At the ωB97M-V/C-PCM//B3LYP-D4 level, the oxidation by CH3C(O)OOH(aq) of the Si-C bond of the Si(OH)F2-CH3 cluster, a model of low-k organosilicate (3 more waters included explicitly, 1 mol dm⁻³ etchant, oxidation proceeds stepwise) (remark: this method missed its lab check) shows a ΔG(separated reactants → reactant complex) at 25 °C of 25.6 kJ mol⁻¹, a Gibbs energy of the first transition state relative to the separated reactants (2 Si-O bonds form and 3 H transfers, 25 °C) of 105.0 kJ/mol, a relative Gibbs energy of the intermediate adduct (25 °C, separated reactants taken as zero) of 60.0 kJ mol⁻¹ and a Gibbs free energy change from the separated reactants to the product complex at 25 °C of -311.8 kJ mol⁻¹.